{"formula": "Zr2Al3", "sg": "Fdd2, no. 43", "case": "r2SCAN structure, axes c < a < b", "xc": "LAK + Boltzmann transport with a constant mean free path", "remark": "the same calculation in r2SCAN missed its lab check; so anisotropic that a polycrystal's value can lie far from the mean", "apparent Hall density at T = 295 K based on the magnitude of the average RH [×10²² cm⁻³]": 1.40, "Hall mobility at 295 K normalized to a 1 nm mean free path [cm²/Vs]": 2.27}